DFT results

zirconia (P4_2/nmc, tetragonal), +2.4% biaxial strain in the (001) plane, other dimensions held
functional: PBEsol
mean distance to the nearest neighbour: 2.096 Å
shortest distance from Zr to its first shell of neighbours: 2.096 Å
longest distance from Zr to its first shell of neighbours: 2.096 Å